DFT results

r2SCAN+U+rVV10 predicts that K3MnBr5 in I4/mcm, #140 has a largest sphere-integrated spin magnetic moment of 4.39 μ_B.